{"compound": "monoclinic Mg2CdHgZn2Te6", "space_group": "P2", "system": "(001) biaxial strain, ε = -1.2%", "method": "TPSSh", "theoretical band gap [eV]": 1.00}